Fe (110)/AgCoO2 (10-10) contact by r2SCAN+rVV10 with HSE06 band edges (remark: this method failed a lab check: a barrier's change between two metals on one substrate) → n-type barrier height 1.24 eV, p-type barrier height 1.56 eV
Zr3Al/a-SiO2 gate stack by DFT (r2SCAN) (remark: a learned potential made the glass) → effective work function (EWF) 3.67 eV, workfunction of the detached gate metal 3.44 eV, work of adhesion Wad for rigid separation 2.57 J m-2
P6/mmm VB2(10-11) on P63/mmc WS2(0001) by r2SCAN+rVV10 with HSE06 band edges (remark: this method failed a lab check: a barrier's change between two metals on one substrate) → n-type barrier height 0.461 eV, p-type barrier height 1.04 eV
WTeS on TiNBr by r2SCAN+rVV10 → interlayer binding energy per unit area 13.7 meV/Å^2, van der Waals gap 3.40 Å, potential step due to the interface dipole 0.0605 eV
Au (111) on top of Zr3GeO8 (101) by r2SCAN+rVV10 → shortest film–substrate distance 2.32 Å, interface dipole potential step ΔV 0.649 eV
AlGaAs (Al content 75%)/Al0.25Ga0.75As0.625Sb0.375 heterojunction, coherently strained to (001)-oriented GaAs by HSE06+SOC → conduction band offset Ec(Al0.25Ga0.75As0.625Sb0.375) − Ec(Al0.75Ga0.25As) 0.0896 eV, valence band offset Ev(Al0.75Ga0.25As) − Ev(Al0.25Ga0.75As0.625Sb0.375) -0.871 eV, calculated bandgap of Al0.75Ga0.25As 1.96 eV, calculated bandgap of Al0.25Ga0.75As0.625Sb0.375 1.18 eV
Na1 Ni1 O4 Sb1 (space group #13) by DFT (r2SCAN) (remark: the crystal is unstable) → energy liberated by reaction with solid Al 5.49 eV per Al atom
C2/c Nb2O5(111) on P41212 TeO2(110) by r2SCAN+rVV10 with HSE06 band edges → valence band offset Ev(Nb2O5) − Ev(TeO2) -1.22 eV, conduction band offset Ec(Nb2O5) − Ec(TeO2) -1.24 eV
HfNCl on In2Se3-oct by HSE06 with r2SCAN's spin-orbit shift → calculated bandgap of In2Se3-oct 1.50 eV, calculated bandgap of HfNCl 3.37 eV
hexagonal NbN (10-10)/MgWO4 (11-1) contact by r2SCAN+rVV10 with HSE06 band edges (remark: this method failed a lab check: a barrier's change between two metals on one substrate) → n-type barrier height 1.68 eV, p-type barrier height 3.13 eV
Nb(110) on LiF(001) (rock salt structure) by r2SCAN+rVV10 with HSE06 band edges → n-type barrier height 4.98 eV
NdHg (100) on top of CaMnO3 (010) by r2SCAN+rVV10 (remark: this method failed a lab check: work of separation) → W_sep 6.34 J m-2
BeTe (110)/Pb interface by r2SCAN with HSE06 band edges (remark: this method failed a lab check: a barrier's change between two contacts on one III–V crystal; this method failed a lab check: a barrier's change between two nitrides or other such compounds on Si or Ge) → n-type barrier height 1.74 eV, p-type barrier height 0.667 eV
P-6m2 TaN(10-10) on F-43m LiZnN(110) by r2SCAN+rVV10 with HSE06 band edges (remark: this method failed a lab check: a barrier's change between two metals on one substrate) → n-type barrier height 0.287 eV, p-type barrier height 1.61 eV
hexagonal GaN (11-20) on Ba3SiO5 (110) by r2SCAN+rVV10 with HSE06 band edges → valence band offset Ev(GaN) − Ev(Ba3SiO5) 0.622 eV, conduction band offset Ec(GaN) − Ec(Ba3SiO5) -1.12 eV
O3 Sr1 Zn2 (space group #36) by DFT (r2SCAN) → volume 14.2 Å³/atom
Al (111)/Ca3PN (100) contact, lattice match 4 by r2SCAN+rVV10 with HSE06 band edges (remark: this method failed a lab check: a barrier's change between two metals on one substrate) → n-type barrier height 1.07 eV, p-type barrier height 0.548 eV
LaSe (100) on top of HfO2 (001) (Pbca) by r2SCAN+rVV10 (remark: this method failed a lab check: work of separation) → W_sep 1.40 J m-2
Fm-3m Cu(100) on I4/mmm SnF4(001) by r2SCAN+rVV10 → shortest film–substrate distance 2.16 Å, interface dipole potential step ΔV -2.34 eV
InAs/In0.75Ga0.25As on InAs(001) by HSE06+SOC → conduction band offset Ec(In0.75Ga0.25As) − Ec(InAs) 0.00239 eV, valence band offset Ev(InAs) − Ev(In0.75Ga0.25As) -0.0766 eV, calculated bandgap of InAs 0.300 eV, calculated bandgap of In0.75Ga0.25As 0.226 eV
NbRu (101)/BiAlO3 (11-20) contact by r2SCAN+rVV10 with HSE06 band edges (remark: this method failed a lab check: a barrier's change between two metals on one substrate) → n-type barrier height 0.766 eV, p-type barrier height 2.91 eV
TiN (100) on top of KO (010) by r2SCAN+rVV10 (remark: this method failed a lab check: work of separation) → W_sep 0.381 J m-2
Al-terminated V2AlC (0001) covered by Cd (0001) by r2SCAN+rVV10 → W_sep 1.36 J m-2, work of adhesion (capped at twice the metal surface energy) 0.919 J m-2, contact angle (CA) 0 deg, interlayer distance at the interface 2.86 Å
BaW/a-Al2O3 gate stack by DFT (r2SCAN) (remark: a learned potential made the glass; this method failed a lab check: effective work function on HfO₂) → effective work function (EWF) 3.33 eV
CsOCN (space group Ima2) by DFT (r2SCAN) → smallest commensurate supercell area on GaN(0001) with strain ≤ 2% 228 Å², lattice mismatch strain with the GaN(0001) substrate at the best simple match 6.5 %
Y0.5Bi0.5Sc0.75Lu0.25O3/KTa0.25Nb0.75O3 heterojunction, coherently strained to (001)-oriented Ba0.5Pb0.5Zr0.5Ge0.5O3 by a dielectric-dependent hybrid+SOC → valence band offset Ev(Y0.5Bi0.5Sc0.75Lu0.25O3) − Ev(KTa0.25Nb0.75O3) 0.644 eV, calculated bandgap of Y0.5Bi0.5Sc0.75Lu0.25O3 4.19 eV, calculated bandgap of KTa0.25Nb0.75O3 2.96 eV
corundum-type Al2O3 (01−12) covered by Mo (110) by r2SCAN+rVV10 with HSE06 band edges → n-type barrier height 3.68 eV
Pt(001) on LiGaO2(010) (β-NaFeO2 structure) by r2SCAN+rVV10 (remark: this method failed a lab check: a work of adhesion's change between two substrates) → W_sep 1.67 J m-2, work of adhesion (capped at twice the metal surface energy) 1.67 J m-2, contact angle (CA) 109 deg
hexagonal NbN (10-10) on top of Ca2Si (100) by r2SCAN+rVV10 → shortest film–substrate distance 2.46 Å, interface dipole potential step ΔV 2.90 eV
rutile-type TiO2 (101) covered by Au (001) by r2SCAN+rVV10 (remark: this method failed a lab check: a work of adhesion's change between two substrates) → W_sep 0.740 J m-2, work of adhesion (capped at twice the metal surface energy) 0.737 J m-2, contact angle (CA) 118 deg; vs experiment: Au on TiO2: work of adhesion = 0.54 J/m² ((110) face, solid metal particles, ultrahigh vacuum, GISAXS particle shape)
Au (111) on top of Ba4Ta2O9 (0001) by r2SCAN+rVV10 → shortest film–substrate distance 3.41 Å, interface dipole potential step ΔV 1.62 eV
film of a-Y0.8Si0.2O1.6 on GaN by DFT (r2SCAN) (remark: a learned potential made the glass) → density of the dielectric 4.62 g/cc, high-frequency dielectric constant of the insulator 3.50